Simulation summary

Compound & Space group & Case & Theory & Result \\
\hline
Pb$_{2}$Se$_{3}$Sn & I4/mmm, no. 139 & - & MACE-MPA-0 (machine-learned potential) & formation energy -0.53 eV per atom \\
AlB2-type B$_{2}$Y & P6/mmm, no. 191 & -3.6% (0001) biaxial strain, out-of-plane dimension fixed & LDA (VWN) & density of states within about 0.2 eV of the Fermi level 0.387 states/eV per atom; mean Fermi velocity 5.564 10⁵ m/s \\